Computed values

## ordered ZnSe0.75Te0.25 [Pmm2], +5.4% shear strain between [100] and [001]
r2SCAN+rVV10 results
average nearest-neighbor distance: 2.525 Å
minimum first-shell coordination distance d_min of Te: 2.653 Å
maximum first-shell bond length around tellurium: 2.685 Å

## CuMo [P2_1/m], on the lattice of MoAg
r2SCAN meta-GGA results
average nearest-neighbor distance: 2.674 Å
Cu-site bond length averaged over the 12 nearest neighbours: 2.859 Å